Calculated properties

Q: What does r2SCAN+rVV10 give for monoclinic BaRhBi [C2/m, no. 12]?
A: The mean Bader basin volume (Ba) is 28.5 Å³, the mean Bader basin volume (Rh) is 24.2 Å³ and the mean Bader basin volume (Bi) is 35.9 Å³.

Q: What does r²SCAN give for La3SbO7 [Cmcm]?
A: The gap slope with pressure is 31.9 meV/GPa, the calculated gap slope with log volume is -3.96 eV and the hydrostatic bulk modulus is 124 GPa.

Task: estimate the r2SCAN+rVV10 result for trigonal RhSF [P3m1, no. 156].
Answer: field gradient Vzz (F) -1.65 ×10²¹ V/m² and field gradient's asymmetry (F) 0.00

Q: What does r²SCAN give for monoclinic Na$_3$U$_2$TiS$_6$ [C2/m, no. 12]?
A: The nearest neighbours (Ti–S) is 2.61 Å, the nearest neighbours (U–S) is 2.75 Å and the nearest neighbours (Na–S) is 2.85 Å.

Q: What does r²SCAN give for rhombohedral ThMg$_3$Rh$_4$ [R$\bar{3}$m, no. 166]?
A: The absorption of a small sphere in water (400 to 700 nm) is 13 μm²/μm³ and the absorption of a small sphere in water (700 to 1350 nm) is 4.5 μm²/μm³.

Task: estimate the r2SCAN+rVV10 result for monoclinic Nb$_2$IrSe$_6$ [C2/m, no. 12].
Answer: reflectance (450 nm) 39 %, reflectance (550 nm) 37 %, reflectance (633 nm) 35 % and reflectance (650 nm) 34 %

Q: What does r2SCAN+rVV10 give for triclinic C$_{17}$H$_{15}$ClO$_3$S [P$\bar{1}$, no. 2]?
A: The nearest neighbours (C–H) is 1.08 Å, the nearest neighbours (C–O) is 1.36 Å, the nearest neighbours (C–C) is 1.37 Å, the nearest neighbours (O–S) is 1.44 Å and the nearest neighbours (C–Cl) is 1.75 Å.

Task: estimate the r²SCAN result for NaSn2F5 [P42/nbc].
Answer: mean Bader basin volume (Na) 7.9 Å³, mean Bader basin volume (Sn) 27.0 Å³ and mean Bader basin volume (F) 15.1 Å³

Task: estimate the r2SCAN+U+rVV10 result for orthorhombic Rb$_2$NaCuBr$_5$ [Cmc2$_1$, no. 36].
Answer: mean Bader basin volume (Rb) 27.6 Å³, mean Bader basin volume (Na) 9.8 Å³, mean Bader basin volume (Cu) 14.3 Å³ and mean Bader basin volume (Br) 42.0 Å³

Task: estimate the r²SCAN result for tetragonal Co$_2$MnGa [P4/mmm, no. 123].
Answer: quadrupole coupling size (Mn) 17.1 MHz, highest NQR line (Mn) 5.12 MHz, field gradient Vzz (Ga) 3.18 ×10²¹ V/m², field gradient's asymmetry (Ga) 0.00, quadrupole coupling size (Ga) 13.2 MHz and highest NQR line (Ga) 6.58 MHz

Q: What does HSE06 give for orthorhombic Li$_2$NpO$_4$ [Pnma, no. 62]?
A: The calculated band gap is 3.7 eV.

Task: estimate the r2SCAN+U result for monoclinic MgCrAs$_2$O$_7$ [P2$_1$/c, no. 14].
Answer: mean electron mass 0.47 m_e